DFT results

[r²SCAN+D3(BJ)] Cu2SnP2 in P-3m1: volume per atom = 16.4 Å^3/atom
[DFT (r2SCAN)] ordered Ga0.25Al0.75P0.75Sb0.25 in R3m: enthalpy of formation = -0.52 eV per atom